First-principles data

LDA run on RuSi2 (Fm-3m) (remark: without LO-TO splitting) finished: highest-frequency Γ mode without LO–TO splitting = 272 cm⁻¹